## CuInSeS (Pm), 2 + 2 superlattice
BEEF-vdW results
average volume per atom: 24.1 Å^3/atom

## Zr2PtCo3Si2Ge2 (Pmm2), 1 + 1 superlattice
HSE06 results
heat of formation: -0.60 eV atom⁻¹

## NaLiTa2O6 (R3), 1 + 1 superlattice
PBEsol results
transverse sound velocity vt of the polycrystalline aggregate: 3.328 km s⁻¹
θD from the mean sound velocity: 488.7 K

## Ca6Sn2O (P-3m1)
PBEsol results
C44: 20.38 GPa
ν (Hill average): 0.218
longitudinal wave speed cL in a polycrystal: 4.708 km s⁻¹
transverse sound velocity vt of the polycrystalline aggregate: 2.828 km s⁻¹
θD from the mean sound velocity: 316.0 K

## Co4ZrTiSi4 (P4/mmm), 1 + 1 superlattice
BEEF-vdW results
heat of formation: -0.67 eV atom⁻¹

## PbFCl-type BiOBr
rev-vdW-DF2 results
heat of formation: -1.37 eV atom⁻¹
observed: formation enthalpy -297 kJ/mol

## HfZr2N (Cmc21)
r2SCAN results
unit-cell parameter a: 3.232 Å
cell length b: 17.01 Å
unit-cell parameter c: 5.200 Å
density: 8.712 g/cm3
average nearest-neighbour interatomic distance: 2.241 Å
mean nearest-neighbour (NN) separation for zirconium: 2.291 Å

## La2Pd4Sb2AsP (P21/m), 2 + 2 superlattice
HISS+SOC results
density of states N(E) averaged over approximately EF ± 0.4 eV: 0.272 states/eV per atom

## Ir2NiPtCu6 (Pm)
HSE06 results
density of states N(E) averaged over approximately EF ± 0.4 eV: 0.444 states/eV per atom

## MoWGe4 (Cmme), 2 + 2 superlattice
LDA results
average volume per atom: 14.6 Å^3/atom

## MgCdSe2 (P4/mmm)
HSE06 results
calculated band-gap energy: 0.41 eV

## Zn2TeSe (I-42d)
r2SCAN results
average volume per atom: 25.5 Å^3/atom

## In2Se2TeS (Cm), 1 + 1 superlattice
r2SCAN results
average volume per atom: 27.9 Å^3/atom

## Mo2SiGe3 (Amm2)
PBEsol results
transverse sound velocity vt of the polycrystalline aggregate: 4.327 km s⁻¹
θD from the mean sound velocity: 582.5 K

## Fe2CuCo2NiCdGa (Pmm2), 3 + 3 superlattice
PBEsol results
heat of formation: 0.04 eV atom⁻¹

## Hf2Ni3CuGa2 (P3m1)
r2SCAN results
average volume per atom: 14.3 Å^3/atom